DFT results

F substituting for O in a stack of amorphous HfO<sub>2</sub> sandwiched between TiN(001) electrodes, d = 2.0 Å from the electrode's outermost plane, interface 1, 2 Hf + 1 Ti coordination, 8.6×10¹³ cm^-2 by LAK (remark: one site in one model; only its sign was checked against measurements) → Δφ<sub>bn</sub> (positive if EWF rises) -0.15 eV